When CdCsBr2Cl (space group #123) is calculated with DFT-r2SCAN (remark: doubtful: the cell and its end members may not have kept one structure), the mixing energy relative to CsCdCl3 and CsCdBr3 in the Pm-3m structure is 4.622 meV per atom.